Zr3Ti2C5 (space group C2/m), (010) surface, 6.9 Å film by GGA-PBE -> DOS near EF (about ±0.2 eV) 0.207 states/eV per atom
Bi4Sb2STe8 (space group C2/m, #12), sheet, 2-layer by GGA-PBE -> calculated bandgap energy 0.52 eV
Ge3Si3N8 (space group Imm2, #44), Sb(Si) (6-fold site), 1 out of 6 by PET-OMat-S+D3(BJ) (machine-learned potential) -> energy of substitution 4.71 eV
GaAl2P3 (010) (space group Imm2, #44), t_film = 5.8 Å by PBE+D3(BJ) (remark: doubtful: it includes the strain energy of another functional's geometry) -> surface energy 1.24 J m⁻²